Calculated properties

According to rev-vdW-DF2, the reaction Al(acac)* → Al* + acac* on Al-terminated NiAl(100) (acac: acetylacetonate) (remark: DFT didn't follow the whole path) has a Al-O distance in the transition state (breaking bond) of 1.88 Å, a magnitude of the transition state's imaginary frequency (rigid slab) of 56 cm-1, a net Bader charge on the adsorbate in the transition state of -1.90 e and a zero-point correction to the forward barrier of -0.02 eV.